First-principles data

Crystal	Space group	Functional	Band centre from the Fermi level (filled shells, Ge 4p) [eV]	Electrons per atom (filled shells, Te 5s)	Band centre from the Fermi level (filled shells, Te 5s) [eV]	Electrons per atom (filled shells, Te 5p)	Band centre from the Fermi level (filled shells, Te 5p) [eV]	Electrons per atom (filled shells, Se 4p)
La4GeTeSe2	P2/m	r²SCAN+rVV10	-1.46	1.5	-12.06	4.3	-3.78	4.5